{"compound": "Zn2Si2AsP3", "space_group": "C2", "method": "DFT (r2SCAN)", "static permittivity ε_s in the screened Coulomb potential of a point charge": 11.6}
{"compound": "orthorhombic ordered MgSe₀.₈S₀.₂", "space_group": "Immm, #71", "method": "r2SCAN+rVV10", "static permittivity ε_s in the screened Coulomb potential of a point charge": 16.5}
{"compound": "chalcopyrite magnesium germanium phosphide", "method": "DFT (r2SCAN)", "static permittivity ε_s in the screened Coulomb potential of a point charge": 10.6}
{"compound": "YNiSb", "space_group": "F-43m", "method": "DFT (r2SCAN)", "static permittivity ε_s in the screened Coulomb potential of a point charge": 19.7}
{"compound": "monoclinic cesium tetratitanate (Cs₂Ti₄O₉)", "space_group": "C2/m, #12", "method": "DFT (r2SCAN)", "static permittivity ε_s in the screened Coulomb potential of a point charge": 17.8}
{"compound": "monoclinic cadmium disulfate (CdS₂O₇)", "space_group": "P2₁/c, #14", "method": "DFT (r2SCAN)", "static permittivity ε_s in the screened Coulomb potential of a point charge": 5.9}
{"compound": "LiSmO2", "space_group": "P21/c", "method": "DFT (r2SCAN)", "static permittivity ε_s in the screened Coulomb potential of a point charge": 17.2}
{"compound": "rhombohedral Ho₆WO₁₂", "space_group": "R-3, #148", "method": "DFT (r2SCAN)", "static permittivity ε_s in the screened Coulomb potential of a point charge": 21.5}